Simulation summary

ScNi4Ir [F-43m, cubic] | r2SCAN | magnitude of m_s(Ni) with SOC 0.58 μ_B | magnitude of m_s(Ir) with SOC 0.42 μ_B | net spin magnetic moment including spin–orbit interaction 2.24 μB per formula unit
NiPu2ZrS5 [Cmc21, orthorhombic] | r2SCAN | magnitude of m_s(Ni) with SOC 0.20 μ_B | magnitude of m_s(Pu) with SOC 4.57 μ_B
Tl2BaPaSe4 [P2/m, monoclinic] | r²SCAN+rVV10 | magnitude of m_s(Pa) with SOC 0.76 μ_B | net spin magnetic moment including spin–orbit interaction 0.91 μB per formula unit
Ca2CuTeO6 [P21/c, monoclinic] | r²SCAN+U | magnitude of m_s(Cu) with SOC 0.73 μ_B
Cs2Na2NpS4 [C2/m, monoclinic] | r²SCAN+rVV10 | magnitude of m_s(Np) with SOC 2.80 μ_B
FeCo4Ir15 [P4/mmm, tetragonal] | r2SCAN | magnitude of m_s(Fe) with SOC 3.21 μ_B | magnitude of m_s(Co) with SOC 2.03 μ_B
InNp2Cl8 [C2/m] | r²SCAN+rVV10 | magnitude of m_s(Np) with SOC 3.20 μ_B | net spin magnetic moment including spin–orbit interaction 6.74 μB per formula unit
GdY2Mg3Ru2Pt [Amm2, orthorhombic] | r2SCAN | magnitude of m_s(Gd) with SOC 7.08 μ_B | magnitude of m_s(Ru) with SOC 0.15 μ_B
CrSbO5 [C2/c, monoclinic] | r²SCAN+U | magnitude of m_s(Cr) with SOC 0.76 μ_B
Fr2LiMoF6 [Fm-3m, cubic] | r²SCAN+U | magnitude of m_s(Mo) with SOC 1.78 μ_B | net spin magnetic moment including spin–orbit interaction 3.00 μB per formula unit
Rb2NpS4 [I4/mmm, tetragonal] | r²SCAN+rVV10 | magnitude of m_s(Np) with SOC 1.39 μ_B
K2LiUTe4 [P2/m] | r²SCAN+rVV10 | magnitude of m_s(U) with SOC 1.54 μ_B